{"formula": "gas-phase ligand exchange between SiCl(CH3)3 and BH3 to form SiHCl(CH3)2 and BH2CH3", "xc": "transition-state theory with Eckart tunneling on ωB97M-V//ωB97X-D3(BJ)", "remark": "not checked against measurements", "log10 rate constant (cm3 molecule-1 s-1, 100 °C, high-P limit)": -21.5, "log10 rate constant (cm3 molecule-1 s-1, 200 °C, high-P limit)": -19.9, "log10 rate constant (cm3 molecule-1 s-1, 300 °C, high-P limit)": -18.8, "log10 rate constant (cm3 molecule-1 s-1, 400 °C, high-P limit)": -18.1}
{"formula": "gas-phase reaction SiCl3(CH2CH2CH3) + Si(OH)(NH2)3 → Si(NH2)3(OSiCl2(CH2CH2CH3)) + HCl", "case": "second reactant: a molecular model of a silanol on nitride; surface modeled: silicon nitride", "xc": "transition-state theory with Eckart tunneling on r2SCAN-D4//ωB97X-D3(BJ)", "remark": "not checked against measurements; part of the path wasn't followed, so the barrier may be higher", "log10 rate constant (cm3 molecule-1 s-1, 100 °C, high-P limit)": -21.4, "log10 rate constant (cm3 molecule-1 s-1, 200 °C, high-P limit)": -20.4, "log10 rate constant (cm3 molecule-1 s-1, 300 °C, high-P limit)": -19.7, "log10 rate constant (cm3 molecule-1 s-1, 400 °C, high-P limit)": -19.2}
{"formula": "gas-phase conversion of MoI4 to Mo(SiH3)I3 via silylation by SiH4 with release of HI", "xc": "transition-state theory with Eckart tunneling on r2SCAN-D4//ωB97X-D3(BJ)", "remark": "not checked against measurements", "log10 rate constant (cm3 molecule-1 s-1, 100 °C, high-P limit)": -31.0, "log10 rate constant (cm3 molecule-1 s-1, 200 °C, high-P limit)": -27.0, "log10 rate constant (cm3 molecule-1 s-1, 300 °C, high-P limit)": -24.3, "log10 rate constant (cm3 molecule-1 s-1, 400 °C, high-P limit)": -22.3}
{"formula": "the gas-phase oxidative addition Ir(CH2CHCH2)(CO)2 + HCl → IrH(CH2CHCH2)Cl(CO)2", "xc": "transition-state theory with Eckart tunneling on CCSD(T)//ωB97X-D3(BJ)", "remark": "the same calculation in ωB97M-V missed its lab check on rates; may be far slower at low pressure; its basis overbinds saddles with such heavy atoms, so the barrier is probably too low", "log10 rate constant (cm3 molecule-1 s-1, 100 °C, high-P limit)": -19.0, "log10 rate constant (cm3 molecule-1 s-1, 200 °C, high-P limit)": -17.8, "log10 rate constant (cm3 molecule-1 s-1, 300 °C, high-P limit)": -17.0, "log10 rate constant (cm3 molecule-1 s-1, 400 °C, high-P limit)": -16.3}